{"formula": "LaAgO2", "sg": "R-3m", "case": "at 10 GPa", "xc": "HSE06@PBE", "calculated minimum vertical band gap [eV]": 4.284}